{"compound": "PdAuIn₃ intermetallic", "space_group": "P2/c", "system": "2 + 2 superlattice", "method": "r²SCAN", "average bond length from Pd to its 11 closest atoms [Å]": 2.933, "average bond length from Au to its 11 closest atoms [Å]": 3.017}
{"compound": "Ni₂Pd₂Au intermetallic", "space_group": "Pmmm", "system": "1 + 1 superlattice", "method": "PBEsol", "average bond length from Pd to its 11 closest atoms [Å]": 2.654}